{"compound": "BiNiO3", "space_group": "R3, #146", "method": "r2SCAN+U", "magnetization M [μB per atom]": 0.20}
{"compound": "LaYScMg", "space_group": "F-43m, #216", "method": "r²SCAN", "magnetization M [μB per atom]": 0.07}
{"compound": "LiNpN2", "space_group": "I41/amd, #141", "method": "r²SCAN", "magnetization M [μB per atom]": 0.50}
{"compound": "Ba4Fe3Se10", "space_group": "P21/c, #14", "method": "r2SCAN+rVV10", "magnetization M [μB per atom]": 0.00}
{"compound": "Ti2PtCu", "space_group": "P4/mmm, #123", "method": "r²SCAN", "magnetization M [μB per atom]": 0.00}
{"compound": "La2Ni3IrSn4", "space_group": "P-4m2, #115", "method": "r²SCAN", "magnetization M [μB per atom]": 0.08}
{"compound": "NiAsS", "space_group": "Pmn21, #31", "method": "r²SCAN", "magnetization M [μB per atom]": 0.21}
{"compound": "La3CuZn", "space_group": "Cmcm, #63", "method": "r²SCAN", "magnetization M [μB per atom]": 0.00}
{"compound": "δ-TiH2", "space_group": "Fm-3m", "method": "r²SCAN", "magnetization M [μB per atom]": 0.07}
{"compound": "Li3Mn2PaSe6", "space_group": "C2/m, #12", "method": "r²SCAN", "magnetization M [μB per atom]": 0.00}
{"compound": "CsGdCdS3", "space_group": "Cmcm", "method": "r2SCAN+rVV10", "magnetization M [μB per atom]": 0.00}
{"compound": "Cs2RbEuF6", "space_group": "P21/c, #14", "method": "r²SCAN", "magnetization M [μB per atom]": 0.60}